Computed values

Si0.5Ge0.5(100) (2×1), H-capped on every dimer atom, with 4.9 nm⁻² of the H exchanged for F, recoil ejection of F from the surface, kick along the outward normal to the F atom, which has 1 F-Si bond to the surface and is outermost, 1.22 nm² cell at 0 K, one trajectory after a recoil of 5.167 eV
functional: r²SCAN molecular dynamics
remark: may be off, as the trajectory didn't conserve energy well
gain in potential energy (at 7.72 fs): 1.08 eV
gain in potential energy (at 16.59 fs): 2.27 eV
gain in potential energy (at 48.09 fs): 3.23 eV
gain in potential energy (at 67.59 fs): 3.40 eV
gain in potential energy (at 193.59 fs): 3.97 eV

bare Si(100), with buckled dimers (p(2×2)), one impact of a neutral 25 eV F atom, incident along the normal, on a line that passes 1.79 Å from Si at the top and 0.84 Å from Si 1.4 Å below the top, slab at 0 K, depths below the host's highest atom, negative above it
functional: r²SCAN molecular dynamics
remark: one trajectory, not a mean
gain in potential energy (at 22.6 fs): 5.20 eV
gain in potential energy (at 24 fs): 3.39 eV
gain in potential energy (at 62.9 fs): 6.40 eV
gain in potential energy (at 183.7 fs): 15.48 eV
gain in potential energy (at 401.8 fs): 9.78 eV
gain in potential energy (at 560.2 fs): 6.20 eV